Simulation summary

Q: What does r2SCAN meta-GGA give for tetragonal InAlNiCo [I4/mmm] (remark: doubtful: it includes the strain energy of another functional's geometry)?
A: The mixing energy relative to CoNiIn2 and CoNiAl2 in the P4/mmm structure is 78.70 meV per atom.